W substituting for Sc at the Σ5 (210)[001] symmetric tilt grain boundary in L12 Al3Sc, 0.89 solute atoms per nm² by RPBE (remark: not checked against measurements) => ΔE_seg, most stable site, referenced to the like site in bulk Al3Sc (negative for binding) -0.40 eV